Calculated properties

orthorhombic Ge₁₁N₆Sr₁₄ (space group Pmn2₁) by r2SCAN+rVV10 → ΔE_f -0.81 eV/atom
rhombohedral B₆O₁₂W (space group R-3) by r2SCAN meta-GGA → ΔE_f -2.44 eV/atom
orthorhombic As₂MgSi (space group C222) by r2SCAN meta-GGA → ΔE_f -0.39 eV/atom
AgAuBe4 (space group Pmn21), no spin by r2SCAN meta-GGA → ΔE_f 0.08 eV/atom
monoclinic MoO₆OsSr₂ (space group P2₁/c) by r2SCAN+U → ΔE_f -2.39 eV/atom
FeB-type HfSi (space group Pnma) by r2SCAN meta-GGA → ΔE_f -0.86 eV/atom [lab value: formation enthalpy = -34 kcal/mol (298 K, listed as formation energy)]
rhombohedral Bi₆CaS₄ (space group R-3m) by r2SCAN meta-GGA → ΔE_f -0.59 eV/atom
orthorhombic BaCu₂O₄ (space group Cmmm) by HSE06+D3 → ΔE_f -1.22 eV/atom
trigonal Nb₅Ti (space group P-3m1) by r2SCAN+rVV10 → ΔE_f 0.02 eV/atom
monoclinic B₂LaO₆Ti (space group P2₁/m) by r2SCAN+U → ΔE_f -3.18 eV/atom
monoclinic H₃ReV₅ (space group Cm) by r2SCAN meta-GGA → ΔE_f -0.24 eV/atom
Li6Mg2Ta5Sb5O30 (space group P1) by r2SCAN meta-GGA → ΔE_f -2.41 eV/atom
rhombohedral AgBaCrO₆Te (space group R3) by r2SCAN meta-GGA → ΔE_f -1.68 eV/atom
monoclinic AgCs₂In₃Te₆ (space group C2/c) by r2SCANh → ΔE_f -0.80 eV/atom
monoclinic In₃LaS₆ (space group P2₁/m) by HSE06 hybrid DFT → ΔE_f -1.09 eV/atom
rhombohedral CsCuO₂ (space group R-3) by r2SCAN+U → ΔE_f -0.88 eV/atom